Simulation summary

AgBGeO4 [No. 82], neutral germanium-site vacancy (V(Ge)), 28-atom cell by DFT (PBEsol) (remark: doubtful: the moment doesn't fit the electron count, so bands are partly filled on this k-mesh) -> cell spin magnetic moment 1.77 Bohr magnetons, maximum site-projected spin moment 0.264 Bohr magnetons
Y6Co2Zn intermetallic [No. 71], iron dopant on a cobalt site (Fe(Co)) (9-fold site), 1 in 8 by HSE12s -> N(E) within ~0.4 eV of EF 0.814 states/eV per atom, electron spin polarization in an energy window around EF -1.84 %, cell spin magnetic moment 11.85 Bohr magnetons, maximum site-projected spin moment 3.401 Bohr magnetons
beta-HgS by r2SCAN+D3(BJ) -> calculated HOMO-LUMO energy gap ΔEHL 0.000 eV
Pt2PdCu3 intermetallic [No. 123], (1 1 0) facet, 7.7 Å film by DFT (r2SCAN) -> WF 5.19 eV